Calculated properties

HSE06 on r2SCAN geometries predicts that an O atom (bonded to 1 In and 2 Ga; 3.25 Å from the defect) at interstitial H (charge -1; as a hydroxyl; nearest metals Ga at 2.5 Å, In at 2.6 Å, Ga at 2.8 Å, In at 2.9 Å and Ga at 2.9 Å) in amorphous In-Ga oxide (In:Ga = 1:2) (remark: such values missed their lab check; a learned potential made the glass; metals trap two of the electrons, and in HSE06 such forms are almost never as stable as charge +1; includes a lasting rearrangement of the glass) has a ¹⁷O NMR quadrupolar coupling parameter C_Q of 3.36 MHz.

LAK on r2SCAN geometries gives an O atom (bonded to 1 In and 2 Ga; 3.68 Å from the defect) at an O vacancy (charge +2; the missing O was bonded to 3 Ga; nearest metals Ga at 2.1 Å, Ga at 2.3 Å, Ga at 2.7 Å, Ga at 2.7 Å and Ga at 3.8 Å) in indium gallium oxide (amorphous, 1 In per 5 Ga) (remark: such values missed their lab check; a learned potential made the glass) a ¹⁷O NMR quadrupolar coupling parameter C_Q of -4.08 MHz.

LAK on r2SCAN geometries gives an O atom (bonded to 3 In and 1 Zn at 2.03 to 2.22 Å) in amorphous InGaZnO_x (In/Ga/Zn molar ratio 3/2/1) (pristine structure from quench run 5) (remark: such values missed their lab check; a learned potential made the glass) a ¹⁷O NMR quadrupolar coupling parameter C_Q of -2.37 MHz.

LAK on r2SCAN geometries predicts that an O atom (bonded to 2 Ga and 1 Zn; 3.14 Å from the defect) at an O vacancy holding one H (charge -1; as H on metal; the missing O was bonded to 2 Ga and 1 Zn; nearest metals Ga at 1.6 Å, Zn at 1.8 Å, Ga at 3.1 Å, Zn at 3.4 Å and Ga at 3.5 Å) in gallium zinc oxide (amorphous, 2 Ga per 1 Zn) (remark: such values missed their lab check; a learned potential made the glass; metals trap two of the electrons) has a ¹⁷O NMR quadrupolar coupling parameter C_Q of 4.31 MHz.

r²SCAN predicts that an O atom (bonded to 2 Ga and 2 Zn; 3.60 Å from the defect) at interstitial H (charge -1; as H on metal; nearest metals Ga at 1.9 Å, Ga at 2.0 Å, In at 2.0 Å, Zn at 2.6 Å and In at 3.3 Å) in amorphous InGaZnO_x (In/Ga/Zn molar ratio 2/3/1) (remark: such values missed their lab check; a learned potential made the glass; usually not the lowest form at this charge) has a ¹⁷O NMR quadrupolar coupling parameter C_Q of 1.60 MHz and an EFG asymmetry parameter η of 0.77.

r²SCAN gives an O atom (bonded to 3 Ga and 1 Zn; 2.52 Å from the defect) at an O vacancy (charge +2; the missing O was bonded to 2 Ga and 1 Zn; nearest metals Zn at 1.8 Å, Ga at 2.0 Å, Ga at 2.4 Å, Ga at 3.0 Å and Zn at 3.2 Å) in amorphous Ga-Zn oxide (Ga:Zn = 1:1) (remark: such values missed their lab check; a learned potential made the glass) a ¹⁷O NMR quadrupolar coupling parameter C_Q of 4.26 MHz and an EFG asymmetry parameter η of 0.52.

LAK on r2SCAN geometries predicts that an O atom (bonded to 3 In; 3.63 Å from the defect) at an O vacancy (charge 0; the missing O was bonded to 3 In; nearest metals In at 1.8 Å, In at 1.9 Å, In at 2.2 Å, Zn at 3.4 Å and Zn at 3.5 Å) in indium zinc oxide (amorphous, 5 In per 1 Zn) (remark: such values missed their lab check; a learned potential made the glass; it may ionize in a larger cell; includes a lasting rearrangement of the glass) has a ¹⁷O NMR quadrupolar coupling parameter C_Q of 3.01 MHz.

HSE06 on r2SCAN geometries predicts that an O atom (neighbours Ga at 1.86 Å (which has 4 O), Ga at 1.90 Å (4 O), Ga at 2.03 Å (5 O); 2.52 Å from the defect) at an O vacancy (charge +2; the missing O was bonded to 1 In and 2 Ga; nearest metals Ga at 2.6 Å, In at 2.6 Å, Ga at 2.8 Å, Ga at 3.0 Å and Ga at 3.2 Å) in amorphous In-Ga-Zn oxide (In:Ga:Zn = 1:4:1) (remark: such values missed their lab check; a learned potential made the glass) has a ¹⁷O NMR quadrupolar coupling parameter C_Q of 5.65 MHz and an EFG asymmetry parameter η of 0.52.